Computed values

At the r²SCAN level, Co₃Y₄ (P3̄, no. 147) shows a formation energy of -0.01 eV per atom.
According to r²SCAN, Ca₂S₄Si (Ama2, no. 40) has a formation energy of -1.73 eV per atom.
According to r²SCAN, AlAu₁₄Cu (Amm2, no. 38) has a formation energy of -0.05 eV per atom.
According to r2SCAN+U, Co₃F₅O (Cm, no. 8) has a formation energy of -2.09 eV per atom.
At the r²SCAN level, Al₃Sc₄Si (Pmm2, no. 25) shows a formation energy of -0.51 eV per atom.
At the r²SCAN level, AuCTi₂ (R3̄m, no. 166) shows a formation energy of -0.73 eV per atom.
At the r²SCAN level, CuGa₂Mg₃ (Ibam, no. 72) shows a formation energy of -0.09 eV per atom.
According to r²SCAN, CdFr₂Sn (Cmcm, no. 63) has a formation energy of -0.25 eV per atom.
According to r²SCAN, CuTi(PO4)2 (P21/m) has a formation energy of -2.35 eV per atom.
At the r²SCAN level, CaCoLaMg₂ (P4/mmm, no. 123) shows a formation energy of 0.01 eV per atom.
At the r²SCAN level, LaRhCu (Imma) shows a formation energy of -0.50 eV per atom.
According to r²SCAN, Al₉Cu₂Y₃ (Immm, no. 71) has a formation energy of -0.46 eV per atom.
At the r2SCAN+rVV10 level, Yb2PI (R-3m) shows a formation energy of -1.62 eV per atom.
At the r²SCAN level, Li₆Pb₅Sr₃ (Immm, no. 71) shows a formation energy of -0.51 eV per atom.
According to r2SCAN+rVV10, CaLa₄Sb₅ (Immm, no. 71) has a formation energy of -1.38 eV per atom.
According to r²SCAN, CeY3S6 (P21/m) has a formation energy of -2.42 eV per atom.
According to r²SCAN, Al₃AuPd₂ (P4/mmm, no. 123) has a formation energy of -0.70 eV per atom.
At the r²SCAN level, Cu₂F₃ (Imm2, no. 44) shows a formation energy of -1.51 eV per atom.
At the r²SCAN level, CoOSeSr (P6₃mc, no. 186) shows a formation energy of -1.76 eV per atom.
At the r2SCAN+U level, F₈KMoSn₂ (P1̄, no. 2) shows a formation energy of -2.65 eV per atom.
According to r²SCAN, As₂Rh (P2₁/c, no. 14) has a formation energy of -0.57 eV per atom.
At the r²SCAN level, AuPb₄Rb₃ (Pmmn, no. 59) shows a formation energy of -0.37 eV per atom.
At the r2SCAN+rVV10 level, C18H15NO2 (P-1) shows a formation energy of -0.10 eV per atom.
At the r2SCAN+rVV10 level, K2HgSnI6 (R3) shows a formation energy of -0.89 eV per atom.